First-principles data

Calculations on cubic InScLaMg in F-43m with SG4 (remark: without LO-TO splitting) yield a highest-frequency Γ mode without LO–TO splitting of 215 1/cm.
Calculations on trigonal BiHgNaF6 in P3 with DD-RSH-CAM yield a calculated direct band gap of 7.555 eV.
Calculations on hexagonal Al3AuY3Si2 in P-62m with optB88-vdW yield a D(E) averaged from about 0.2 eV below to about 0.2 eV above E_F of 0.521 states/eV per atom.
With MS0, we obtain for CsKNa2Se2 in P4mm a V/N of 32 A^3/atom.
Calculations on tetragonal ZnMgSe2 in P-4m2 with DD-PBE0 yield a calculated band gap E_g of 3.0 eV.
Calculations on monoclinic Ga4InAlP2Sb4 in Cm with hybrid DFT (HSE06) yield a D(E) averaged from about 0.4 eV below to about 0.4 eV above E_F of 0.040 states/eV per atom and an E_mix (ref. InGa2PSb2 and AlGa2PSb2, both P3m1) of 0.464 meV per atom.
With r2SCAN+D3(BJ), we obtain for TiPt3S6Te2 in P3m1 a min. optical phonon freq. at Γ (imag. as negative) of -86.73 1/cm.
With hybrid DFT (HSE06), we obtain for alpha-GaAgO2 in R-3m an E_onset (α = 10 μm⁻¹) of 4.483 eV, a reflectivity at 589 nm of 16.18 %, a n at 589 nm of 2.346, an extinction coefficient k at 589 nm of 0.000, a n at 193 nm of 2.105 and an extinction coefficient k at 193 nm of 2.022.
Calculations on CdCuOS in P4/nmm (+1.5% biaxial strain in the (100) plane) with DFT (r2SCAN) yield a cell length c of 9.092 angstrom, a density of 5.619 g cm⁻³, an average nearest-neighbour interatomic distance of 2.307 angstrom, a shortest center-to-vertex distance in the Cu coordination polyhedron of 1.922 angstrom, a maximum first-shell bond length around copper of 1.952 angstrom and an out-of-plane strain ε_⊥ for the (100) orientation of -0.904 %.
Calculations on trigonal BiCdInCl6 in P312 with DFT (r2SCAN) yield an ε(0) of 15.
With DD-PBE0, we obtain for hexagonal B2Cl3I3 in P-6 (at 1.5 GPa) a calculated direct band gap of 4.695 eV.
With hybrid DFT (HSE06), we obtain for monoclinic Ga2InAl2As5 in Cm (+1.2% biaxial strain in the (010) plane) a maximum first-shell bond length around indium of 2.651 angstrom and an out-of-plane strain ε_⊥ for the (010) orientation of -0.650 %.
With DFT-PBEsol, we obtain for trigonal SnLi2F6 in P-31m a formation energy per atom of -2.8 eV/atom.
Calculations on tetragonal Ti3Te2 in I4/mmm with HSE06+D3(BJ) yield a D(E) averaged from about 0.4 eV below to about 0.4 eV above E_F of 0.492 states/eV per atom.
With PET-OMat-S (machine-learned potential), we obtain for orthorhombic HgZnLaMg2 in Cmcm a maximum zone-centre phonon frequency ω_max of the modelled cell of 263.2 1/cm.
Calculations on ZnCdTe2 in Pmc21 with r2SCAN+D4 yield an average high-frequency dielectric constant of 7.496 and a long-wavelength refractive index n_∞ averaged over polarisation directions of 2.738.